Sc4SiSe3(100) (I4/mmm) (13.5 Å slab) was studied in r2SCAN+SOC, where its work function equals 3.23 eV.
Within PBEsol+DMFT, Si substituting for V in Cu3V2O8 (P21/c) (1 in 4) (remark: not the ground state) is found to have a long-time d-shell moment in the paramagnet (maximum over sites) of 0.909 μ_B and a largest instantaneous d-shell magnetic moment of 0.991 μ_B.
Within PBEsol, PdNi2(0001) (P-3m1) (12.4 Å slab) is found to have a magnetic moment of 0.52 Bohr magnetons per atom.
A thin film exposing the (0001) face of Ge3N4 (thickness t ≈ 8 Å) was studied in PBEsol, where its electron affinity (EA) equals 5.24 eV.